Calculations on monoclinic lithium iridium oxide (LiIrO3) (C2/c, No. 15) with r2SCAN yield a volume of 11.6 A^3/atom.